4H-ZnS (space group P63mc) by RPBE => energy of formation -0.78 eV/atom; vs observed: ZnS (sphalerite, F-43m): formation enthalpy -201 kJ/mol (298 K)
cubic perovskite CsHgF3 (space group Pm-3m) by DFT (r2SCAN) => energy of formation -2.23 eV/atom
HfZrBa2O6 (space group P4/mmm) by WC => energy of formation -3.58 eV/atom
ordered InSe0.5S0.5 (space group Pnma) by rev-vdW-DF2 => energy of formation -0.54 eV/atom
NbTa2Si6 (space group C222) by PET-OMat-S (machine-learned potential) => energy of formation -0.49 eV/atom
ZnCdMg2O4 (space group C2/m) by DFT (PBEsol) => energy of formation -1.98 eV/atom
TaNbW2O8 (space group Pm) by DFT (PBEsol) => energy of formation -2.30 eV/atom
LiBTe2 (space group R3m) by MACE-MPA-0 (machine-learned potential) => energy of formation 0.04 eV/atom
Al4In4N5P3 (space group Pm) by DFT (PBEsol) (remark: doubtful: it includes the strain energy of another functional's geometry) => energy of formation -0.38 eV/atom
VZrHfS6 (space group P3m1) by BLYP (remark: doubtful: it includes the strain energy of another functional's geometry) => energy of formation -1.05 eV/atom
SnGe3Si2N8 (space group Pm) by DFT (LDA) (remark: doubtful: it includes the strain energy of another functional's geometry) => energy of formation -0.54 eV/atom
Ti2Mn4O9F2 (space group C2/m) by PBE+U => energy of formation -2.49 eV/atom
ordered Hf0.5Zr0.5N (space group C2) by DFT (r2SCAN) => energy of formation -1.99 eV/atom
InGaAsSb (space group Pmm2) by DFT (PBE) => energy of formation -0.17 eV/atom
Nb4Mn2Si3Ge2 (space group Ibam) by DFT (PBE) => energy of formation -0.47 eV/atom
L12 Ag3Au (space group Pm-3m) by DFT (PBEsol) => energy of formation -0.04 eV/atom